vanadium dioxide [I4₁/amd] | PBEsol | density of states within about 0.2 eV of the Fermi level: 0.631 states/eV per atom | spin polarisation near the Fermi level: 94.71 % | largest spin moment on one atom: 1.049 μB
NiPdGeSi [P2₁/m], +4.5% biaxial strain in (001), no Poisson relaxation | vdW-DF-cx | density of states within about 0.2 eV of the Fermi level: 0.380 states/eV per atom